Task: estimate the rev-vdW-DF2 result for Cs6O2ICl in P-6m2 (remark: doubtful: it includes the strain energy of another functional's geometry).
Answer: ΔHf -1.52 eV atom⁻¹

Task: estimate the PBEsol result for Ti4CN3 in Pmmm.
Answer: ΔHf -1.72 eV atom⁻¹

Q: What does PET-OMat-S (machine-learned potential) give for Sn2Pb2SSe2Te in Pmmm?
A: The ΔHf is -0.44 eV atom⁻¹.

Task: estimate the PBE result for BaSrHf2O6 in I-42m (remark: doubtful: it includes the strain energy of another functional's geometry).
Answer: ΔHf -3.37 eV atom⁻¹

Q: What does PBEsol give for a 2D form of Y4C4I3Br (remark: doubtful: it includes the strain energy of another functional's geometry)?
A: The ΔHf is -1.07 eV atom⁻¹.

Q: What does PBEsol give for Cd4HgTe5 in R3m?
A: The ΔHf is -0.33 eV atom⁻¹.

Q: What does vdW-DF-cx give for W3MoSi8 in Immm (remark: doubtful: it includes the strain energy of another functional's geometry)?
A: The ΔHf is -0.42 eV atom⁻¹.

Q: What does PET-OMAD-S (machine-learned potential) give for ordered Ge1.5Si1.5N4 in R-3m?
A: The ΔHf is -0.59 eV atom⁻¹.

Task: estimate the SevenNet-l3i5 (machine-learned potential) result for CoCdSb4 in P21/c.
Answer: ΔHf -0.07 eV atom⁻¹

Q: What does optB88-vdW give for Ge2Sb4Se3Te5 in Cm?
A: The ΔHf is -0.18 eV atom⁻¹.

Task: estimate the LDA result for ordered Cs0.25Rb0.75Au in P4/mmm.
Answer: ΔHf -0.13 eV atom⁻¹

Task: estimate the WC result for Al3In3WO12 in R3 (remark: doubtful: it includes the strain energy of another functional's geometry).
Answer: ΔHf -2.21 eV atom⁻¹

Q: What does PET-OMat-S (machine-learned potential) give for MnZn3S4 in Pm-3m?
A: The ΔHf is -0.51 eV atom⁻¹.

Q: What does PBE give for ordered Mg0.5Zn0.5Se in P3m1?
A: The ΔHf is -0.97 eV atom⁻¹.

Task: estimate the PBE+D3(BJ) result for VSnSe4 in C2/m.
Answer: ΔHf -0.44 eV atom⁻¹

Q: What does PBEsol give for PbB2C2 in I4/mcm?
A: The ΔHf is 0.39 eV atom⁻¹.